{"compound": "Ti3NbMn4", "space_group": "Pmmm, orthorhombic", "system": "Ta atom occupying a Ti lattice site (14-fold site), 1 out of 12", "method": "OFR2", "near-Fermi-level density of states (DOS, window half-width ≈ 0.4 eV) [states/eV per atom]": 1.016}
{"compound": "Ca2Pt3Sn", "space_group": "R-3m", "system": "Au substituting for Pt, 1 in 12", "method": "GGA-PBEsol", "near-Fermi-level density of states (DOS, window half-width ≈ 0.4 eV) [states/eV per atom]": 0.448}
{"compound": "Ca2SnO4 (dicalcium stannate)", "space_group": "Imma, orthorhombic", "system": "vanadium atom occupying a Sn lattice site, 1 out of 4", "method": "HSE06 hybrid DFT", "substitution energy E_sub [eV]": -2.59}
{"compound": "YAlSi2(10-11) surface", "space_group": "P-3m1, trigonal", "system": "6.7-Å-thick slab", "method": "r2SCAN meta-GGA", "surface energy [J m⁻²]": 1.45}
{"compound": "LiSnAs(10-11) surface", "space_group": "R-3m, rhombohedral", "system": "7.2-Å-thick slab", "method": "GAM", "surface energy [J m⁻²]": 0.19}
{"compound": "Ta4GaAlC2", "space_group": "P-6m2", "system": "N substituting for C, 1 in 8", "method": "r2SCAN+D3(BJ)-ATM+SOC", "remark": "doubtful: it includes the strain energy of another functional's geometry", "substitution energy E_sub [eV]": -0.35}
{"compound": "AuTlS2", "space_group": "P4/mbm", "system": "Co substituting for Au, 1 in 8", "method": "PBE0", "calculated maximum gap around the Fermi energy [eV]": 1.236, "calculated HOMO-LUMO gap [eV]": 1.236, "total magnetic moment per cell [μB]": 1.998, "largest atomic spin magnetic moment [μB]": 1.964}
{"compound": "ordered MoOI0.5Cl3.5", "space_group": "P1, triclinic", "method": "rev-vdW-DF2", "remark": "doubtful", "harmonic mean of the directional hole effective masses [m_e]": 2.226}
{"compound": "LaRu2B2", "system": "thin film exposing the (010) face, ~9 Å thick, outermost La replaced by Ce", "method": "r2SCAN meta-GGA", "near-Fermi-level density of states (DOS, window half-width ≈ 0.2 eV) [states/eV per atom]": 0.656, "spin polarization near EF [%]": 12.83, "largest atomic spin magnetic moment [μB]": 0.981}
{"compound": "TiGe2 (titanium digermanide)", "space_group": "P6222, hexagonal", "method": "DFT-LDA", "near-Fermi-level density of states (DOS, window half-width ≈ 0.2 eV) [states/eV per atom]": 0.449}
{"compound": "Mo5Ir4Rh", "space_group": "P4/mmm, tetragonal", "method": "PET-OMAD-S (machine-learned potential)", "remark": "without LO-TO splitting", "ω_max(Γ) [cm-1]": 247}
{"compound": "Mg2Zr2Ti", "space_group": "I4/mmm", "method": "GGA-PBEsol", "heat of formation [eV/atom]": -0.02}